| Compound | Space group | Case | Method | Result |
|---|---|---|---|---|
| GeSi4C | Imm2 | +2% strain along [001], no Poisson relaxation | DFT (LDA) | ⟨dNN⟩ 2.181 angstrom; d_min(Ge–first shell) 2.125 angstrom; distance from germanium to the furthest atom in its first coordination sphere 2.341 angstrom |
| ZnF2 | P42/mnm | on the lattice of MgF2 | DFT-PBEsol | ⟨dNN⟩ 1.973 angstrom; mean distance between the zinc site and the 6 closest atoms 1.994 angstrom |
| ordered Ga0.25Al0.75N | Pm | shear strain of +2.4% between the [100] and [010] directions | DFT (r2SCAN) | ⟨dNN⟩ 1.891 angstrom; d_min(Al–first shell) 1.877 angstrom; distance from aluminum to the furthest atom in its first coordination sphere 1.906 angstrom |
| 21R-SiC | - | shear strain of +6.75% between the [11-20] and [1-100] directions | DFT-PBEsol | ⟨dNN⟩ 1.866 angstrom; d_min(Si–first shell) 1.865 angstrom; distance from silicon to the furthest atom in its first coordination sphere 1.913 angstrom |
| Al5CuMoW | P4/mmm | biaxially strained by +1.6% in the (001) plane, cell otherwise fixed | DFT-PBE | ⟨dNN⟩ 2.712 angstrom; d_min(W–first shell) 2.712 angstrom; distance from tungsten to the furthest atom in its first coordination sphere 2.752 angstrom |
| Al3GaIn2N6 | Cm | biaxially strained by -2.25% in the (001) plane, cell otherwise fixed | DFT-PBEsol | ⟨dNN⟩ 1.915 angstrom; d_min(N–first shell) 1.845 angstrom; distance from nitrogen to the furthest atom in its first coordination sphere 2.133 angstrom |
| WTiO5 | I4mm | constrained to the HfWO5 lattice | DFT-PBEsol | ⟨dNN⟩ 1.895 angstrom; mean distance between the titanium site and the 5 closest atoms 1.961 angstrom |
| ZrHfCo4Si4 | C2/m | +3% strain along [100], no Poisson relaxation | DFT-PBEsol | ⟨dNN⟩ 2.355 angstrom; d_min(Co–first shell) 2.225 angstrom; distance from cobalt to the furthest atom in its first coordination sphere 2.251 angstrom |